Q: What does r2SCAN give for IrNi (R-3m)?
A: The interband ε2 (0.5 eV) is 182, the interband ε2 (0.75 eV) is 103, the interband ε2 (1 eV) is 78, the interband ε2 (1.25 eV) is 50, the interband ε2 (1.5 eV) is 39 and the interband ε2 (2 eV) is 27.

Task: estimate the r2SCAN+rVV10 result for C$_{15}$H$_{11}$NO (P-1).
Answer: elastic constant (C44) 5.1 GPa, elastic constant (C55) 4.0 GPa, elastic constant (C66) 4.5 GPa, elastic constant (C14) 0.0 GPa, elastic constant (C15) 0.4 GPa and elastic constant (C16) 0.4 GPa

Q: What does HSE06 give for C9H11Cl3N6Pt (P21/m)?
A: The computed least direct gap is 3.64 eV, the computed band gap with spin-orbit coupling is 3.69 eV and the computed least direct gap with spin-orbit coupling is 3.69 eV.

Q: What does r2SCAN give for PbPd$_{2}$Pr$_{2}$ (P4/mbm)?
A: The elastic constant (C11) is 115 GPa, the elastic constant (C12) is 59.6 GPa, the elastic constant (C13) is 67.0 GPa, the elastic constant (C33) is 107 GPa, the elastic constant (C44) is 33.2 GPa and the elastic constant (C66) is 32.9 GPa.

Task: estimate the r2SCAN+U result for CoLi$_{4}$MnO$_{6}$ (C2).
Answer: nearest neighbours (Co–O) 1.85 Å, nearest neighbours (Mn–O) 1.88 Å and nearest neighbours (Li–O) 2.00 Å

Task: estimate the r2SCAN with spin–orbit coupling result for FeGaNiV (I-4m2).
Answer: magnetic anisotropy constant -0.49 MJ/m³ and magnetic anisotropy energy -0.15 meV per magnetic atom

Task: estimate the r2SCAN result for LaNi$_{3}$Y (Cmcm).
Answer: states at the Fermi level 0.83 per eV per atom

Task: estimate the r2SCAN+rVV10 result for CaNiSiSr (R3m).
Answer: resistivity times mean free path along worst axis 60.7 ×10⁻¹⁶ Ω m²

Task: estimate the r2SCAN+rVV10 result for Y3MnTe (P21/m).
Answer: sizes of spin moments (with spin-orbit coupling, Mn) 3.53 μB

Task: estimate the r2SCAN+rVV10 result for C$_{2}$Cl$_{10}$KLa$_{5}$ (P2$_{1}$/c).
Answer: field gradient Vzz (K) 0.95 ×10²¹ V/m², field gradient's asymmetry (K) 0.58, quadrupole coupling size (K) 1.38 MHz and highest NQR line (K) 0.729 MHz

Q: What does r2SCAN give for Ge$_{3}$PS$_{4}$Sc$_{8}$ (R-3m)?
A: The nearest neighbours (Sc–P) is 2.65 Å, the nearest neighbours (Sc–Ge) is 2.66 Å and the nearest neighbours (Sc–S) is 2.68 Å.

Q: What does r2SCAN+rVV10 give for FSe (P1)?
A: The mean Bader basin volume (Se) is 25.4 Å³ and the mean Bader basin volume (F) is 15.3 Å³.

Q: What does r2SCAN give for Ag2ZnAl (Cm)?
A: The colour CIELAB (L*) is 85, the colour CIELAB (a*) is 0.00, the colour CIELAB (b*) is -1 and the colour CIELAB (C*) is 1.

Task: estimate the r2SCAN+rVV10 result for La6Sb2As3Se (C2/m).
Answer: mean Bader basin volume (La) 23.6 Å³, mean Bader basin volume (Sb) 42.6 Å³, mean Bader basin volume (As) 36.3 Å³ and mean Bader basin volume (Se) 35.9 Å³

Task: estimate the r2SCAN result for AlRu$_{2}$Zr (P4/mmm).
Answer: plasma frequency 5.23 eV, rms Fermi velocity 5.67 ×10⁵ m/s, resistivity times mean free path 11.0 ×10⁻¹⁶ Ω m², lowest plasma frequency 4.72 eV, highest plasma frequency 6.11 eV and resistivity times mean free path along best axis 8.66 ×10⁻¹⁶ Ω m²

Q: What does r2SCAN+U+rVV10 give for FeUBr6 (No. 12)?
A: The electron mass within layers is 7.1 m_e, the electron density of states mass is 12 m_e, the effective density of conduction states at 300 K is 1e+21 per cm³, the distance to the next conduction band of its spin is 0.06 eV, the hole mass is 38 m_e and the hole mass within layers is 26 m_e.